Formula  Space group  System  Functional  Result
CuPt-ordered GaAlAs2  R3m  (11-20) surface, 8.1 Å film  HSE  theoretical minimum direct band gap 2.121 eV
D024 Pd3Hf  P63/mmc  (0001) slab, 20.9 Å slab  GGA-PBE  surface energy γ 1.52 J m⁻²